Calculated properties

GaGeIO6 in P312
functional: PBEsol
remark: doubtful: two programs disagree under PBEsol
lowest optical phonon at the zone centre (negative if imaginary): 37.13 cm⁻¹

Ge3Si in P-6m2
functional: r2SCAN
volume: 22.0 Å³ per atom